DFT results

[PBE] Zn3WN4 [P21]: hole effective mass mh* harmonically averaged over directions = 0.953 m0
[PBE] Al4GaInN6 [Cm], -3% (010) biaxial strain, out-of-plane dimension fixed: hole effective mass mh* harmonically averaged over directions = 0.650 m0, E_strain = 29.56 meV per atom, mean in-plane stress σ∥ (positive = tensile) = -14.13 GPa